Computed values

When a Ga atom (bonded to 4 O; 2.55 Å from the defect) at an O vacancy holding two H (charge 0; as one H on metal and a hydroxyl; the missing O was bonded to 3 In; nearest metals In at 2.0 Å, In at 2.1 Å, In at 2.3 Å, Zn at 3.0 Å and Zn at 3.2 Å) in amorphous InGaZnO4 is calculated with LAK on r²SCAN geometries (remark: such values missed their lab check; a learned potential made the glass; it may ionize in a larger cell; includes a lasting rearrangement of the glass), the ⁷¹Ga quadrupolar coupling constant C_Q is 21.4 MHz.